Calculated properties

SnAu3Mg2Sr3 (Amm2); WC (remark: doubtful); density of electronic states g(E) within roughly 0.2 eV on either side of the Fermi level 0.575 states/eV per atom
Co3Si (100) (Pmmn), d_slab = 5.9 Å; HSEsol; density of electronic states g(E) within roughly 0.2 eV on either side of the Fermi level 0.236 states/eV per atom; electron spin polarization in an energy window around E_F 20.62 %; largest local magnetic moment (spin contribution) 1.992 μB
Nb5Te (Cmmm), (010) surface, 13.7 Å film; PBEsol; density of electronic states g(E) within roughly 0.2 eV on either side of the Fermi level 0.930 states/eV per atom
GaNiZr (10-10) (P-62m), d_slab = 11.8 Å; vdW-DF2; density of electronic states g(E) within roughly 0.2 eV on either side of the Fermi level 0.745 states/eV per atom
Al4PtCa (110) (Cmcm), d_slab = 4.0 Å; r²SCAN+SOC (remark: doubtful); density of electronic states g(E) within roughly 0.2 eV on either side of the Fermi level 0.501 states/eV per atom
NiTe (11-20) (R3m), d_slab = 5.2 Å; HSE06; density of electronic states g(E) within roughly 0.2 eV on either side of the Fermi level 0.367 states/eV per atom
MoTi2Sb (110) (P4/mmm), d_slab = 9.6 Å; r²SCAN+SOC; density of electronic states g(E) within roughly 0.2 eV on either side of the Fermi level 0.830 states/eV per atom
ordered Hf0.5Zr0.5Zn2 (100) (Immm), d_slab = 6.4 Å; HISS; density of electronic states g(E) within roughly 0.2 eV on either side of the Fermi level 0.705 states/eV per atom